{"formula": "Cd2Al3GaSe8", "sg": "C2", "xc": "HSE06 hybrid DFT", "volume [Å3/atom]": 26}
{"formula": "Y3Mg4Al2", "sg": "C2/m", "xc": "PET-OMat-S (machine-learned potential)", "G_VRH [GPa]": 36.11, "isotropic Young's modulus in the Voigt–Reuss–Hill (VRH) scheme [GPa]": 86.59, "Voigt-Reuss-Hill Poisson ratio ν_VRH": 0.199, "longitudinal sound velocity vl (polycrystalline) [km s⁻¹]": 5.511, "aggregate shear-wave velocity VS [km s⁻¹]": 3.378, "θD^el [K]": 382.9}